Simulation summary

r2SCAN+U predicts that FeGe2O4 [Imma] has a volume per atom of 11.8 Å3/atom. r2SCAN predicts that HfPt4Al3 intermetallic [R-3m, rhombohedral] has a volume per atom of 15.6 Å3/atom. r2SCAN predicts that Co2Sn3 intermetallic [C2/c, monoclinic] has a volume per atom of 19.0 Å3/atom. r2SCAN gives Ag4La3P4O2 [I4/mmm, tetragonal] a volume per atom of 19.2 Å3/atom. r2SCAN+rVV10 gives Ba11Nb6S28 (barium niobium sulfide) [P1, triclinic] a volume per atom of 25.5 Å3/atom. r2SCAN gives YbCuBi intermetallic [P63/mmc, hexagonal] a volume per atom of 23.8 Å3/atom. r2SCAN+rVV10 gives NbFr2IBr5 [I4mm, tetragonal] a volume per atom of 36.7 Å3/atom. r2SCAN gives Y2Rh5ZnGa2 [P4/mbm] a volume per atom of 16.4 Å3/atom. r2SCAN+rVV10 predicts that YInSe3 (yttrium indium selenide) [P21/m, monoclinic] has a volume per atom of 29.8 Å3/atom. r2SCAN+rVV10 gives CsRbPdBr4 (cesium rubidium palladium bromide) [Pmmm, orthorhombic] a volume per atom of 38.4 Å3/atom. r2SCAN predicts that NbMnCoRu [F-43m] has a volume per atom of 14.1 Å3/atom. r2SCAN gives Na2LaReN4 (sodium lanthanum rhenium nitride) [Pmn21, orthorhombic] a volume per atom of 16.9 Å3/atom. r2SCAN predicts that Ca3Ag6Sn5 intermetallic [Immm, orthorhombic] has a volume per atom of 23.2 Å3/atom. r2SCAN+rVV10 predicts that In5I6 (indium iodide) [C2/m, monoclinic] has a volume per atom of 39.9 Å3/atom. r2SCAN gives Mg2TiRh4Sn intermetallic [P4/mmm, tetragonal] a volume per atom of 15.0 Å3/atom. r2SCAN+rVV10 predicts that HgIn2Se3 (mercury indium selenide) [C2/m, monoclinic] has a volume per atom of 31.2 Å3/atom.